DFT results

Formula, Case, Method, Remark, Result
first transition state in the aqueous cleavage of the Y-O bond of Y(OH)2(H2O)-OSi(OH)3 (a cluster model of a silicate of Y) by HF with H3O⁺, "3 further explicit waters, etchant at 1 mol/L, its parts already together, a path on which the metal first binds the new group; at this point: Y-F forms", B3LYP-D4/C-PCM, -, distance between the central Y and the leaving O 2.175 angstrom; magnitude of the unstable-mode frequency 110 cm-1; d(Y–F) of the forming bond 2.926 angstrom; entering group–reaction centre–leaving group angle 77 deg
amorphous Si3N4 with 4.3 NH2 and 4.3 NH per nm², "reaction [CHO2]* + MoO2Cl2 → Cl* + [CHO2]MoO2Cl at a full inhibitor layer of HCOOH (bound by HCOOH + NH2* → CHO2* + NH3; 4.3 per nm²), 1.16 nm² cell", HSE06-D3(BJ)//r²SCAN+rVV10, not checked against measurements; its edge-sharing tetrahedra may be unusually reactive; one patch of a glass that a learned potential made; the slab has a lower form, ΔE_rxn (separated reactants → separated products) 0.41 eV
"Si(100)-(2×1), with one H on each dimer atom", "surface Si atom (bonded to 3 Si, and to Ru of the adsorbate; 1.3 Å below the adsorbate-free surface's top heavy atom; one of 2 alike) beside the adsorbed product of the step Si-H* + RuCp2 → Si-Ru(C5H5)* + CpH, coverage 0.85 per nm²", HSE06 ΔSCF on r²SCAN+rVV10 geometries, "its lab check passed, but had no case like this; the product may have lower forms", binding energy E_b of the silicon 2p3/2 level with respect to the vacuum level of the surface without adsorbates (calibrated to one measured line) 103.63 eV; Si 2p3/2 chemical shift referenced to the substrate's own Si 2p3/2 line -0.28 eV
B1-phase ZnO with Cd occupying 4.17% of cation sites, "unstressed, disorder represented by a single Zn46Cd2O48 quasirandom cell", r²SCAN+rVV10, -, effective coordination number around Zn 6.0; average first-shell bond length of Zn 2.131 angstrom; effective coordination number around Cd 6.0; average first-shell bond length of Cd 2.253 angstrom; effective coordination number around O 5.9; average first-shell bond length of O 2.134 angstrom
bare Cu(111), "ordered monolayer of the phosphonic acid C4H11O3P (R-PO(OH)2 → RPO3* + H2, R = butyl), 4.55 molecules per nm², 1 per cell", rev-vdW-DF2, not checked against measurements, reaction energy per molecule relative to the uncoated surface and gas-phase molecules (negative = favorable) -0.87 eV; grafting energy per unit area from the vapour onto the ungrafted surface (negative = favourable) -4.0 eV/nm²; WF of the uncoated surface 5.08 eV
reaction H2* → 2 H* on Si-terminated CoSi2(111) precovered with 2.0 Co(Cp) per nm², A = 1.49 nm², rev-vdW-DF2, not checked against measurements, "reaction energy E_rxn, non-interacting separate adsorbates -0.36 eV"
2H-aluminium nitride, "Si substitutional on N (Si_{N}), total spin moment of 2 μB in the +3 charge state and 3 μB in the +2 charge state", r2SCAN, one charge is never the lowest (negative U); the spin is unsure; this method missed its lab check, (3+/2+) level relative to the valence band maximum 0.76 eV; (3+/2+) level's depth below the conduction band minimum 4.14 eV
amorphous Ga2O3, "Ga atom (bonded to 5 O at 1.88 to 2.17 Å), defect-free, quenched sample 3", HSE06 on r²SCAN geometries, such values missed their lab check; a learned potential made the glass, C_Q (e²qQ/h) of ⁷¹Ga 14.1 MHz
bare NiAl(110), "Mo atom (bonded to 6 C) of intact adsorbed Mo(CO)6, coverage 1.08 per nm²", r²SCAN ΔSCF on r²SCAN+rVV10 geometries, "not checked against measurements; at best metastable, as a reacted form is lower; less sure for a transition metal in a compound", "Mo 3d5/2 core-level shift vs. Mo bonded to 6 C in gaseous molybdenum hexacarbonyl (adsorbate-free surface work function added) -1.42 eV; initial-state part of the Mo 3d5/2 shift (relative to Mo bonded to 6 C in gaseous hexacarbonylmolybdenum, after adding the adsorbate-free surface's work function) 0.89 eV; final-state (screening) part of the Mo 3d5/2 shift (relative to Mo bonded to 6 C in gaseous hexacarbonylmolybdenum, after adding the adsorbate-free surface's work function) -2.31 eV"
single Ir atom adsorbed on the Ti(0001) surface at a biaxial tensile strain of 1.5%, -, transition-state theory on PBEsol, not checked against measurements, per-path rate constant for hopping in the lowest-barrier direction at 25 °C 7.2e+06 s⁻¹; per-path rate constant for hopping in the lowest-barrier direction at 100 °C 9.2e+07 s⁻¹; per-path rate constant for hopping in the lowest-barrier direction at 250 °C 1.7e+09 s⁻¹; per-path rate constant for hopping in the lowest-barrier direction at 400 °C 8.4e+09 s⁻¹
amorphous Hf2Si2O5N2 network, "reaction Si-O + HF → Si-F + H-O of one molecule with one Si-O bond, at one 1.64 Å bond picked for a low transition state and for a low product, with the attacked Si bonded to 3 O and 1 N, and the leaving O to 1 Si and 2 Hf at angles of 90° and 138° to the bond, in the product", r²SCAN+rVV10, a learned potential made the glass; other bonds change too; the attacked bond doesn't fully break, Bader atomic charge Q of the attacked silicon centre 3.20 e; AIM charge on the departing oxygen atom -1.45 e; net Bader charge on the reacting molecule's F -0.87 e; Bader charge of the transferred hydrogen 0.66 e
product complex of the gas-phase reaction Zr(N(CH3)2)4 + SiH3NHSiH3 → Zr(N(SiH3)2)(N(CH3)2)3 + HN(CH3)2, singlet; second reactant: a molecular model of an imide bridge; surface modeled: silicon nitride, ωB97X-D3(BJ), -, "ΔS(298 K, 1 bar) relative to separated reactants -215.1 J/(mol K); zirconium–silicon interatomic distance for the additional bond joining the reactants 3.13 angstrom; Zr-Si Mayer bond order (extra bond between the reactants) 0.13; Hirshfeld group charge Q of the atoms originating from the first reactant 0.23 e"